Task: estimate the r²SCAN result for Mg3Rh (P4/mmm).
Answer: ΔHf -0.31 eV/atom

Q: What does r²SCAN+U give for Cs3FeO5 (I4/mcm)?
A: The ΔHf is -1.30 eV/atom.

Task: estimate the r²SCAN result for RbVP2S7 (C2).
Answer: ΔHf -0.77 eV/atom

Task: estimate the PBE+U result for Cr3O5 (C2/c).
Answer: ΔHf -2.24 eV/atom

Q: What does rev-vdW-DF2 give for Ti2N2ICl (Pmm2)?
A: The ΔHf is -1.48 eV/atom.

Task: estimate the r²SCAN result for Au8Be (P-3m1) (no spin).
Answer: ΔHf 0.05 eV/atom

Q: What does r²SCAN give for Hf6TcBi2 (P-62m)?
A: The ΔHf is -0.24 eV/atom.

Task: estimate the r²SCAN+U result for NaMnF3 (Fdd2).
Answer: ΔHf -2.92 eV/atom

Q: What does r²SCAN give for CsTl3F4 (Pmc21)?
A: The ΔHf is -2.11 eV/atom.

Task: estimate the r²SCAN+rVV10 result for AlIrS3 (Pna21).
Answer: ΔHf -0.83 eV/atom

Q: What does r²SCAN+rVV10 give for PtSnF8 (C2)?
A: The ΔHf is -2.01 eV/atom.

Q: What does r²SCAN+U give for Li2Mn2(SO4)3 (Fmm2)?
A: The ΔHf is -1.94 eV/atom.

Task: estimate the PBE result for CsLiPt (P4/nmm).
Answer: ΔHf -0.18 eV/atom

Task: estimate the r²SCAN+rVV10 result for Cs2SiP2 (Ibam).
Answer: ΔHf -0.64 eV/atom

Task: estimate the r²SCAN+rVV10 result for Li4Cu2Te3 (I4/mmm).
Answer: ΔHf -0.73 eV/atom

Task: estimate the r²SCAN result for LaPtZn2 (Cmcm).
Answer: ΔHf -0.77 eV/atom

Task: estimate the r²SCAN+U result for Ra2NdFeO5 (P21/c).
Answer: ΔHf -2.78 eV/atom

Task: estimate the r²SCAN result for Lu2BeO4 (Cmc21).
Answer: ΔHf -3.43 eV/atom

Task: estimate the PBE result for GdSI (Pmmn).
Answer: ΔHf -1.84 eV/atom

Q: What does HSE06 give for Na2CaSbH (P4/mmm)?
A: The ΔHf is -0.64 eV/atom.

Task: estimate the r²SCAN result for Th2O3F2 (Cmmm).
Answer: ΔHf -4.15 eV/atom

Task: estimate the r²SCAN result for LiTlCa2O4 (I4/mmm).
Answer: ΔHf -2.23 eV/atom

Task: estimate the r²SCAN+rVV10 result for Rb2NaLuBr6 (P21/c).
Answer: ΔHf -2.03 eV/atom

Q: What does r²SCAN give for vacancy-ordered double perovskite Cs2PtCl6 (Fm-3m)?
A: The ΔHf is -1.52 eV/atom.

Q: What does r²SCAN+rVV10 give for RbNi4S4 (Cmmm)?
A: The ΔHf is -0.58 eV/atom.

Q: What does r²SCAN give for ReMnSi (Pnma)?
A: The ΔHf is -0.20 eV/atom.

Task: estimate the r²SCAN result for MgRh2Bi (Fm-3m).
Answer: ΔHf -0.29 eV/atom

Task: estimate the PBE result for KWO3 (Pm-3m).
Answer: ΔHf -2.12 eV/atom

Q: What does r²SCAN give for PtF6 (R-3)?
A: The ΔHf is -1.23 eV/atom.

Q: What does r²SCAN+D4 give for SeOBr2 (C2/c)?
A: The ΔHf is -0.36 eV/atom.
Experimentally, SeOBr2 (phase not stated) has a formation enthalpy of -140 kJ/mol (298.15 K).

Q: What does r²SCAN give for wurtzite-stannite Cu2MnGeS4?
A: The ΔHf is -0.59 eV/atom.

Task: estimate the r²SCAN result for LiBeCl3 (C2).
Answer: ΔHf -1.78 eV/atom